crystal; space group; system; method; remark; vacuum work function [eV]
TiCl3; -; sheet; AM05; -; 4.9
(001) Zr₆NO₂ surface; Pnnm; 4.9 Å film; DFT (PBEsol); -; 3.1
(100) PdCuIn₄ surface; I422; 9.9 Å film; DFT (PBEsol); -; 3.8
(110) TiVZn₄ surface; P4/mmm; 3.8 Å film; HSE06 hybrid DFT; doubtful; 4.0
CaLa₄Au₅; -; (110) surface slab, about 10 Å thick ({110} on the underlying cubic axes), with Sr for the outermost Ca; r2SCAN meta-GGA; -; 2.7
(001) Mg₅In₂Sn₂ surface; C2/m; 6.2 Å film; HSE06 hybrid DFT; -; 3.8
Mn₃Fe; -; (0001) surface slab, about 12 Å thick ({0001} on the underlying hexagonal axes); DFT-LDA; doubtful: the pseudopotential, basis or grid may have caused an error; 4.6
Ge₃S₂Se₄; -; two-dimensional crystal; r²SCAN+D3(BJ); doubtful: the result may owe much to the strain of another method's geometry; 5.7